Crystal & Space group & Theory & Result \\
\hline
monoclinic Ge2TeS2 & Cc & r²SCAN+rVV10 & C11 16.0 GPa; C12 12.4 GPa; C13 8.3 GPa; C22 16.9 GPa; C23 2.0 GPa; C33 9.9 GPa \\
triclinic Fe5Ti3O12 & P1 & r²SCAN+U & C11 309 GPa; C12 124 GPa; C13 150 GPa; C22 260 GPa; C23 147 GPa; C33 301 GPa \\
monoclinic MnSb2O6Se & C2/c & r²SCAN+U & C46 -13.2 GPa \\
Ca2AuP2 & C2/m & r2SCAN & C44 41.6 GPa; C55 49.7 GPa; C66 10.0 GPa; C15 -22.8 GPa; C25 -14.4 GPa; C35 -3.9 GPa \\